Computed values

crystal	space group	theory	remark	electron effective mass [electron masses]
monoclinic Po₃TeSe₈	C2	HSE06+D3(BJ)	-	0.11
tetragonal AgInSnO₄	I4̄	r²SCAN	-	0.26
Cu2MgSiSe2Te2	C2	HSE	-	0.17
BaAl2Ge2O8	P-3	GGA-PBEsol	-	0.45
Ba3CaFe2O9	P-3m1	HSE	not the ground state	0.47
orthorhombic Mg₂HgZnTe₂Se₂	Pmm2	mBEEF	-	0.15
tetragonal BaMgW₂O₈	I4̄m2	GGA-PBEsol	-	0.83
trigonal KCdTlCl₆	P312	rev-vdW-DF2	-	0.72
rhombohedral Mg₂Zn₃Se₅	R3m	LDA+U	-	0.12
monoclinic CsRbLi₂Sn₂S₄	Cm	GGA-PBEsol	-	0.35
rhombohedral La₂TeH₄	R3̄m	DFT-LDA	-	0.72
NiMoF6	R-3	r²SCAN	doubtful	7.36
monoclinic La₂Si₂O₇ (lanthanum pyrosilicate)	C2/m	HSE	-	0.58
tetragonal SnBiO₂I	I4mm	DFT-LDA	-	0.23
RbNaAuSb	Ama2	GGA-PBEsol	doubtful	0.29
orthorhombic RbH₂SeI	Pmma	GGA-PBEsol	-	0.35
cubic NaBaScWO₆	F4̄3m	GGA-PBEsol	doubtful	0.59
rhombohedral InAlS₃	R32	DFT-LDA	-	0.13
trigonal Ca₂TeCl₂	P3̄m1	GGA-PBEsol	-	0.52
Au3AlGa2Se6	C2/m	r²SCAN	-	0.13
cubic MgHg₃S₄	P4̄3m	DFT-LDA	-	0.07
orthorhombic NaPSSe₂	Immm	r²SCAN	-	0.58
cubic LiLuPdSn	F4̄3m	DFT-LDA	-	0.54
rhombohedral Sc₂In₂Al₃N₇	R3m	r2SCAN+D3(BJ)-ATM	-	0.59
monoclinic Cu₃In₂ScO₆	C2/m	HSE	-	0.58
trigonal Ca₃S₂Se	P3̄m1	r2SCAN+D4	-	0.42
cubic Ba₂AlNbO₆ (barium aluminum niobate)	Fm3̄m	WC	doubtful	0.99
MgNa2SnTe4	I-4	HISS+SOC	doubtful: it relaxed to a cell whose proportions differ from the given one's by over 8%	0.76
K4HClBr2	P2/m	GGA-PBEsol	doubtful	0.83
trigonal GaB₂NP₂	P3m1	TASK	-	0.23
tetragonal LiHg₂GaTe₄	I4̄2m	GGA-PBEsol	-	0.06
Y3TaS7	Cmcm	HSE	doubtful	0.45